First-principles data

orthorhombic YGaS3 (Cmcm, No. 63) was studied in HSE06, where its computed bandgap equals 1.8 eV.

Sr2FeAlO6 (Fm-3m) was studied in r2SCAN, where its computed bandgap equals 0.3 eV.

Within r2SCAN, trigonal TiVGaN (P-3m1, No. 164) is found to have a computed bandgap of 0.0 eV.

Measurements on YIrSi (Pnma) find a band gap of 0 eV (a metal, no gap). orthorhombic YIrSi (Pnma, No. 62) was studied in LDA, where its computed bandgap equals 0.0 eV.

tetragonal Ga2SeS2 (I41md, No. 109) was studied in HSE06, where its computed bandgap equals 3.5 eV.

TlBa3I7 (Cmcm) was studied in HSE06, where its computed bandgap equals 4.2 eV.

orthorhombic Ba4Cu2Sc2O9 (Pmmm, No. 47) was studied in r2SCAN, where its computed bandgap equals 0.0 eV.

rhombohedral Ho2AuZn16 (R3m, No. 160) was studied in r2SCAN (remark: 4f levels left out), where its computed bandgap equals 0.0 eV.

Within HSE06, rhombohedral Sr6ScGa(BO3)6 (R-3, No. 148) is found to have a computed bandgap of 6.7 eV.

rhombohedral K2PtIn (R3m, No. 160) was studied in r2SCAN, where its computed bandgap equals 0.0 eV.

Within HSE06 with spin-orbit coupling, LiScS2 (R-3m) is found to have a computed bandgap of 2.5 eV.

Within HSE06, Ba3V2O7 (I4/mmm) is found to have a computed bandgap of 1.2 eV.